Simulation summary

crystal	space group	case	method	calculated gap between filled and empty levels [eV]
Ru4GeSi3	R3	neutral Ru vacancy (next to 1 Ge, 6 Ru and 6 Si), 32-atom cell	mBJ	0.000